DFT results

Task: estimate the rev-vdW-DF2 result for the reaction Zr(MeCp)2* → Zr(cyclo[C(CH3)CHCCHCH])(MeCp)* + H* on Al-terminated D023-ZrAl3(110) (remark: this method puts whole depositions too far uphill; an adsorbate's ring lies on the surface, and has nearly left its metal).
Answer: ΔE_rxn (species adsorbed separately) -0.34 eV

Task: estimate the LDA on r2SCAN+rVV10 geometries result for a polar Pca2_1 Hf0.5Zr0.5O2(001) slab between two RuAl(110) electrodes held at the same potential (8 cation planes thick, ordered alloy, CsCl-type RuAl strained to the film, abrupt single-domain model, polarization referenced to cubic fluorite, 1/2 H added per outermost cation at the top interface, P pointing away from the top interface) (remark: not checked against measurements).
Answer: electric field in the film perpendicular to the interfaces (positive in the polarisation direction) 1.1 MV/cm

Task: estimate the r2SCAN-D4/SMD//B3LYP-D4 result for the aqueous cleavage of the Sn-O bond of Sn(CH3)(OH)2-OSn(OH)2CH3 (a cluster model of a tin-oxo resist) by HF2⁻ with NH4⁺ (pathway with the new ligand coordinating to the metal first, 3 additional explicit waters, preformed etchant complex at 1 mol/L) (remark: this method missed its lab check; the metal has fewer neighbors than in many solids, so may react far more easily than its film; the metal may hold too few waters; ωB97M-V's barriers on metals are below measured ones; forms with a further bridge, which can be much lower, were left out).
Answer: effective activation Gibbs energy at 25 °C (maximum rise above the lowest preceding minimum, reactants included) 35.5 kJ mol⁻¹ and log₁₀(k_TST/s⁻¹) per bond (25 °C, [preassociated etchant] = 1 M) 6.6

Task: estimate the ωB97M-V with measured sublimation enthalpies result for the reaction CoCp(CO)2(g) + 1/2 CH3CH(CH3)OH(g) → Co(s) + CpH(g) + 1/2 CH3C(CH3)O(g) + 2 CO(g) (remark: this method missed its lab check).
Answer: ΔH_rxn(298 K) 0.17 eV